Calculations on initially bare Ge(100), with buckled dimers (p(2×2)), after adsorbing 3.1 HF per nm² (1.28 nm² cell) with r²SCAN+rVV10 (remark: from a provisional projection) yield a bond-averaged F-Ge ICOHP for added F atoms with Ge coordination number 1 of -6.80 eV and a ⟨ICOBI⟩(F–Ge), added F, CN_Ge = 1 of 0.67.